the gas-phase ion-pair formation e⁻ + WCl5(SMe) → WCl5⁻ + SMe⁺ (rearranged) + e⁻
functional: ωB97M-V//ωB97X-D3(BJ)
remark: not checked against measurements; far from the other functionals
thermochemical threshold energy at 0 K: 5.42 eV

clean (-111)-oriented monoclinic ZrO$_2$ surface, C atom (bonded to 3 H and C; one of 4 alike) of intact adsorbed Zr(NEtMe)4, coverage 0.75 per nm²
functional: r2SCAN+rVV10
bond length C-H: 1.09 Å
bond length C-C: 1.53 Å
height above the adsorbate-free surface's top heavy atom: 3.0 Å